Calculated properties

| Compound | Space group | Method | Result |
|---|---|---|---|
| cubic ordered Mg2Si0.5Ge0.5O4 | F-43m | mTASK | electron effective mass 0.41 m_e |
| trigonal Ga5BN6 | P3m1 | PBEsol | incompressibility 203 GPa |
| monoclinic SrSnHgO2I2 | Cm | HSE06 | computed minimum direct energy gap 3.029 eV |
| ZrSi2 | I4/mmm | r2SCAN | in-plane ρ0 × λ (⊥ c) 7.493 10⁻¹⁶ Ω m²; (ρλ)_c 8.194 10⁻¹⁶ Ω m²; ΔE relative to Cmcm 319.3 meV/atom |
| trigonal YMgRh2Ge2 | P-3m1 | PBEsol | in-plane ρ0 × λ (⊥ c) 11.89 10⁻¹⁶ Ω m²; (ρλ)_c 14.93 10⁻¹⁶ Ω m²; Poisson's ratio (Voigt–Reuss–Hill average) 0.290; speed of sound (longitudinal, polycrystalline) 5.057 km/s; shear sound speed (polycrystalline) 2.749 km/s; Debye characteristic temperature from elastic data 354.7 K |
| rhombohedral Ag5Pd | R32 | r2SCAN | lowest q = 0 optical phonon frequency ν_opt (minus sign if imaginary) 70.33 cm^-1 |
| rhombohedral NaClF6 | R-3 | vdW-DF3-opt1 | computed minimum direct energy gap 3.026 eV |
| tetragonal Ag9Cu | P4/mmm | GFN1-xTB (tight binding) | lowest q = 0 optical phonon frequency ν_opt (minus sign if imaginary) 28.92 cm^-1 |